*CHCHCO + *O → *CCHCO + *OH on Rh(111); harmonic transition-state theory on rev-vdW-DF2 (remark: this method missed its lab check on barriers); 200 °C forward rate constant per site at unit coverages, log10(k/s⁻¹): 0.2; 300 °C forward rate constant per site at unit coverages, log10(k/s⁻¹): 2.5; 400 °C forward rate constant per site at unit coverages, log10(k/s⁻¹): 4.1; log10 of the reverse rate constant in s⁻¹ at 300 °C, per site at unit coverages: 4.3
breakdown of Ti(CH₃)(NH₂)Cl₃ already adsorbed on N/Ti-terminated TiN(100) into Ti(CH₃)Cl₃* and NH₂*; harmonic transition-state theory on optB88-vdW//rev-vdW-DF2 (remark: the same calculation in rev-vdW-DF2 missed its lab check on barriers); log10 k_fwd (s⁻¹) at 200 °C: 0.3; log10 k_fwd (s⁻¹) at 300 °C: 2.4; log10 k_fwd (s⁻¹) at 400 °C: 3.9; log10 of the reverse rate constant in s⁻¹ at 300 °C, per site at unit coverages: 3.7
hydrogen-transfer step H₂O* + Me-amd* → OH* + HMe-amd* over Ir(111), HMe-amd: N,N'-dimethylacetamidine, Me-amd: N,N'-dimethylacetamidinate; harmonic transition-state theory on r2SCAN+rVV10//rev-vdW-DF2 (remark: the same calculation in rev-vdW-DF2 missed its lab check on barriers); 200 °C forward rate constant per site at unit coverages, log10(k/s⁻¹): 6.5; 300 °C forward rate constant per site at unit coverages, log10(k/s⁻¹): 7.1; 400 °C forward rate constant per site at unit coverages, log10(k/s⁻¹): 7.6
reaction Ru(CH2CHCHCH2)(PhEt)* → Ru(CH2CHCHCH)(PhEt)* + H* on Ru(0001) precovered with 10.1 H per nm², 1.59 nm² cell, PhEt: ethylbenzene; harmonic transition-state theory on r2SCAN+rVV10//rev-vdW-DF2 (remark: the same calculation in rev-vdW-DF2 missed its lab check on clean surfaces' barriers; the barrier may be far too high, as the path may not begin at the reactant's lowest pose; the search may have missed a lower arrangement of the layer; may be too fast, as any rise to the separated fragments isn't counted); log10 k_fwd (s⁻¹) at 200 °C: 3.2; log10 k_fwd (s⁻¹) at 300 °C: 4.9; log10 k_fwd (s⁻¹) at 400 °C: 6.0; base-10 logarithm of the reaction probability per incident gas molecule at 300 °C, if not blocked by the layer: 0.0
reaction SiCl3N(CH3)2* → SiCl2N(CH3)2* + Cl* on Si-terminated ZrSi2(021) (axes c < a < b); harmonic transition-state theory on rev-vdW-DF2 (remark: this method missed its lab check on barriers); log10 k_fwd (s⁻¹) at 200 °C: 7.9; log10 k_fwd (s⁻¹) at 300 °C: 8.6; log10 k_fwd (s⁻¹) at 400 °C: 9.2; log10 of the reverse rate constant in s⁻¹ at 300 °C, per site at unit coverages: -3.8; reactive sticking coefficient at 300 °C (log10): -3.4
reaction Ni(iPr-amd)2* → Ni(CH3CH(CH3)NC(CH2)NCH(CH3)CH3)(iPr-amd)* + H* on Ni/Si-terminated NiSi(111) precovered with 2.6 H per nm², 1.54 nm² cell, iPr-amd: N,N'-diisopropylacetamidinate; harmonic transition-state theory on r2SCAN+rVV10//rev-vdW-DF2 (remark: the same calculation in rev-vdW-DF2 missed its lab check on clean surfaces' barriers; the surface itself rearranges; the layer rearranges into a higher form than its reference, and a lower one may exist; may be too fast, as any rise to the separated fragments isn't counted); log10 k_fwd (s⁻¹) at 200 °C: 2.5; log10 k_fwd (s⁻¹) at 300 °C: 4.3; log10 k_fwd (s⁻¹) at 400 °C: 5.6
reaction CoO(iPr-amd)* → Co(iPr-amd)* + O* on Co(0001), iPr-amd: N,N'-diisopropylacetamidinate; harmonic transition-state theory on rev-vdW-DF2 (remark: this method missed its lab check on barriers; the saddle has no imaginary mode on a rigid slab; the barrier may be far too high, as the path may not begin at the reactant's lowest pose); log10 k_fwd (s⁻¹) at 200 °C: 3.5; log10 k_fwd (s⁻¹) at 300 °C: 5.1; log10 k_fwd (s⁻¹) at 400 °C: 6.3; log10 of the reverse rate constant in s⁻¹ at 300 °C, per site at unit coverages: 7.2
Co(CO)(NO)(a) → Co(NO)(a) + CO(a) at the Si-terminated CoSi₂(111) surface; harmonic transition-state theory on optB88-vdW//rev-vdW-DF2 (remark: the same calculation in rev-vdW-DF2 missed its lab check on barriers; no saddle, as the path falls straight to the products); log10 k_fwd (s⁻¹) at 200 °C: 5.2; log10 k_fwd (s⁻¹) at 300 °C: 6.7; log10 k_fwd (s⁻¹) at 400 °C: 7.8; log10 of the reverse rate constant in s⁻¹ at 300 °C, per site at unit coverages: 1.0
H-transfer step from adsorbed MoHO₂I to the Mo(110) surface, MoHO₂I* → MoO₂I* + H*; harmonic transition-state theory on r2SCAN+rVV10//rev-vdW-DF2 (remark: the same calculation in rev-vdW-DF2 missed its lab check on barriers); log10 k_fwd (s⁻¹) at 200 °C: 8.9; log10 k_fwd (s⁻¹) at 300 °C: 9.7; log10 k_fwd (s⁻¹) at 400 °C: 10.2
reaction CHC* → CH* + C* on Al/Sc-terminated Al3Sc(111) precovered with 13.8 N per nm², surface cell area 1.16 nm²; harmonic transition-state theory on rev-vdW-DF2 (remark: this method missed its lab check on clean surfaces' barriers; the surface itself rearranges; the layer rearranges into a lower form than its reference; the layer has a lower arrangement that the search missed; the barrier may be too high, as the path starts above the reactants' lowest state; counts from the reactant's rearranged layer; the top may be too high, as its layer is in a higher form than the reactant's; the layer is metastable); log10 k_fwd (s⁻¹) at 200 °C: -17.2; log10 k_fwd (s⁻¹) at 300 °C: -12.1; log10 k_fwd (s⁻¹) at 400 °C: -8.5
surface reaction CH₃NHC* → CH₂NHC* + H* on the Ni-terminated δ-Ni₂Si(100) surface (axes b < a < c); harmonic transition-state theory on rev-vdW-DF2 (remark: this method missed its lab check on barriers); log10 k_fwd (s⁻¹) at 200 °C: 3.4; log10 k_fwd (s⁻¹) at 300 °C: 5.0; log10 k_fwd (s⁻¹) at 400 °C: 6.2; log10 of the reverse rate constant in s⁻¹ at 300 °C, per site at unit coverages: 9.7
elementary step Ta(NH)F₃* → TaNF₃* + H* on the N-terminated (10-11) surface of ε-phase TaN; harmonic transition-state theory on optB88-vdW//rev-vdW-DF2 (remark: the same calculation in rev-vdW-DF2 missed its lab check on barriers); log10 k_fwd (s⁻¹) at 200 °C: 4.9; log10 k_fwd (s⁻¹) at 300 °C: 6.3; log10 k_fwd (s⁻¹) at 400 °C: 7.3; log10 of the reverse rate constant in s⁻¹ at 300 °C, per site at unit coverages: -1.5
decomposition of the TaCl adsorbate to Ta and Cl adatoms on aluminum-terminated Al₃Ta(110); harmonic transition-state theory on rev-vdW-DF2 (remark: this method missed its lab check on barriers); log10 k_fwd (s⁻¹) at 200 °C: 2.5; log10 k_fwd (s⁻¹) at 300 °C: 4.3; log10 k_fwd (s⁻¹) at 400 °C: 5.5; log10 of the reverse rate constant in s⁻¹ at 300 °C, per site at unit coverages: 11.2
CH₂CHC* → CHCHC* + H* on the Mo/Si-terminated (110) surface of tetragonal MoSi₂; harmonic transition-state theory on RPBE//rev-vdW-DF2; log10 k_fwd (s⁻¹) at 200 °C: 1.6; log10 k_fwd (s⁻¹) at 300 °C: 3.6; log10 k_fwd (s⁻¹) at 400 °C: 5.0; log10 of the reverse rate constant in s⁻¹ at 300 °C, per site at unit coverages: 4.6
SiBr₂CH₃(a) → CH₃(a) + SiBr₂(a) at the Si-terminated NbSi₂(10-12) surface; harmonic transition-state theory on optB88-vdW//rev-vdW-DF2 (remark: the same calculation in rev-vdW-DF2 missed its lab check on barriers); log10 k_fwd (s⁻¹) at 200 °C: 1.1; log10 k_fwd (s⁻¹) at 300 °C: 3.0; log10 k_fwd (s⁻¹) at 400 °C: 4.4; log10 of the reverse rate constant in s⁻¹ at 300 °C, per site at unit coverages: 3.9
the reaction Mo((CH3)3CN)2(N(CH3)2)2(NH2)* → Mo((CH3)3CN)2(N(CH3)2)2(NH)* + H* on Mo/N-terminated β-Mo2N(001); harmonic transition-state theory on RPBE//rev-vdW-DF2; log10 k_fwd (s⁻¹) at 200 °C: 5.9; log10 k_fwd (s⁻¹) at 300 °C: 7.4; log10 k_fwd (s⁻¹) at 400 °C: 8.4; log10 of the reverse rate constant in s⁻¹ at 300 °C, per site at unit coverages: 2.0
formation of Al(CH₃CH(CH₂)CH₃)Br* and Br* from Al(CH₃CH(CH₂)CH₃)Br₂* on the Al-terminated (110) facet of γ-phase TiAl; harmonic transition-state theory on rev-vdW-DF2 (remark: this method missed its lab check on barriers); log10 k_fwd (s⁻¹) at 200 °C: 11.5; log10 k_fwd (s⁻¹) at 300 °C: 11.7; log10 k_fwd (s⁻¹) at 400 °C: 11.9; log10 of the reverse rate constant in s⁻¹ at 300 °C, per site at unit coverages: 12.3; reactive sticking coefficient at 300 °C (log10): 0.0
dissociation of adsorbed CH₃Cl to adsorbed CH₃ and Cl on Sc/Si-terminated ScSi(010) (unit cell with c < a < b); harmonic transition-state theory on rev-vdW-DF2 (remark: this method missed its lab check on barriers; the program warned about an electronic state); log10 k_fwd (s⁻¹) at 200 °C: 11.7; log10 k_fwd (s⁻¹) at 300 °C: 11.8; log10 k_fwd (s⁻¹) at 400 °C: 11.9; log10 of the reverse rate constant in s⁻¹ at 300 °C, per site at unit coverages: -11.7
adsorbate reaction BCl* + H* ⟶ HCl* + B* on the (110) surface of tungsten; harmonic transition-state theory on RPBE//rev-vdW-DF2 (remark: the path may rise further; only an estimate, as no saddle converged); 200 °C forward rate constant per site at unit coverages, log10(k/s⁻¹): -6.5; 300 °C forward rate constant per site at unit coverages, log10(k/s⁻¹): -2.8; 400 °C forward rate constant per site at unit coverages, log10(k/s⁻¹): -0.2
H atom transfer from adsorbed SiHI₂ to the Si-terminated Mo₃Si(110) surface, leaving SiI₂*; harmonic transition-state theory on RPBE//rev-vdW-DF2; log10 k_fwd (s⁻¹) at 200 °C: 8.4; log10 k_fwd (s⁻¹) at 300 °C: 9.2; log10 k_fwd (s⁻¹) at 400 °C: 9.8; log10 of the reverse rate constant in s⁻¹ at 300 °C, per site at unit coverages: 11.9
SiCl₃I* → SiCl₂I* + Cl* on Co/Si-terminated CoSi(100); harmonic transition-state theory on rev-vdW-DF2 (remark: this method missed its lab check on barriers; DFT didn't follow the whole path); log10 k_fwd (s⁻¹) at 200 °C: 10.4; log10 k_fwd (s⁻¹) at 300 °C: 10.7; log10 k_fwd (s⁻¹) at 400 °C: 11.0; log10 of the reverse rate constant in s⁻¹ at 300 °C, per site at unit coverages: -1.7; reactive sticking coefficient at 300 °C (log10): 0.0
HfBr₃* → HfBr₂* + Br* on Hf/N-terminated HfN(100); harmonic transition-state theory on r2SCAN+rVV10//rev-vdW-DF2 (remark: the same calculation in rev-vdW-DF2 missed its lab check on barriers; the program warned about an electronic state); log10 k_fwd (s⁻¹) at 200 °C: 8.7; log10 k_fwd (s⁻¹) at 300 °C: 9.4; log10 k_fwd (s⁻¹) at 400 °C: 9.8; log10 of the reverse rate constant in s⁻¹ at 300 °C, per site at unit coverages: 7.8
the reaction C2* → 2 C* on Al/Co-terminated CoAl(110); harmonic transition-state theory on r2SCAN+rVV10//rev-vdW-DF2 (remark: the same calculation in rev-vdW-DF2 missed its lab check on barriers; the program warned about an electronic state; the saddle has no imaginary mode on a rigid slab; the surface itself rearranges; the slab's lower magnetic state isn't used); log10 k_fwd (s⁻¹) at 200 °C: 0.7; log10 k_fwd (s⁻¹) at 300 °C: 2.9; log10 k_fwd (s⁻¹) at 400 °C: 4.3
H₂O_ads + O_ads → 2 OH_ads on the (111) surface of nickel; harmonic transition-state theory on r2SCAN+rVV10//rev-vdW-DF2 (remark: the same calculation in rev-vdW-DF2 missed its lab check on barriers; a lower minimum lies just before the saddle); 200 °C forward rate constant per site at unit coverages, log10(k/s⁻¹): 11.0; 300 °C forward rate constant per site at unit coverages, log10(k/s⁻¹): 11.1; 400 °C forward rate constant per site at unit coverages, log10(k/s⁻¹): 11.2